[r²SCAN molecular dynamics] (100) surface of TiN, initially bare, with 8.4 hydrogen atoms added per square nanometer, recoil ejection of NH3 from the surface, kick along the outward normal to the group NH3 as a whole, which has 1 N-Ti bond to the surface and whose N lies 0.65 Å below the highest atom, 0.71 nm² cell at 0 K, one trajectory after a recoil of 1.492 eV (remark: may be off, as the trajectory didn't conserve energy well): out-of-plane translational kinetic energy of the NH3 group at time 13.3 fs = 1.07 eV, out-of-plane translational kinetic energy of the NH3 group at time 29.8 fs = 0.61 eV, out-of-plane translational kinetic energy of the NH3 group at time 52.3 fs = 0.34 eV, out-of-plane translational kinetic energy of the NH3 group at time 79.3 fs = 0.24 eV, out-of-plane translational kinetic energy of the NH3 group at time 112.3 fs = 0.19 eV